Computed values

| compound | symmetry | theory | lowest ω_opt(Γ) (< 0 if imaginary) [cm⁻¹] |
|---|---|---|---|
| ScVAl₂ | Pmmm, No. 47 | DFT (PBEsol) | 151.8 |